DFT results

## VMnF6 in R-3
PET-OMat-S (machine-learned potential) results
remark: not the ground state
min. optical phonon freq. at Γ (imag. as negative): 60.75 cm⁻¹

## Sr3Ag2Mg2P4 in P-3m1, -2% biaxial strain in the (10-10) plane
HSE results
calculated direct band gap: 1.342 eV
elastic strain energy: 7.283 meV/atom
avg. in-plane stress (+ = tension): -2.578 GPa

## RbAgTiF6 in P312
GGA-PBEsol results
E_f: -2.79 eV/atom

## tetragonal CsCaSb in P4/nmm, on the lattice of CsSrSb
r²SCAN results
calculated E_g: 1.69 eV

## cubic ordered Si0.5Ge0.125Sn0.375 in P-43m
PET-OMat-S (machine-learned potential) results
G_VRH: 37.39 GPa
Hill-averaged Young's modulus: 91.77 GPa
elastic stiffness c11: 91.94 GPa
elastic stiffness c12: 38.14 GPa
elastic stiffness c44: 46.62 GPa
Poisson's ratio from the Hill-averaged bulk and shear moduli: 0.227

## monoclinic Ca4PBr5 in C2/m
r²SCAN results
shear sound speed (polycrystalline): 2.136 km s⁻¹
Debye temperature Θ_D from the average sound velocity: 225.2 K

## GaSF in P3m1
r2SCAN+rVV10 results
volume: 19.1 Å³/atom

## tetragonal LuSc2InN4 in P4/mmm
PET-MAD-S 1.6 (machine-learned potential) results
incompressibility: 186 GPa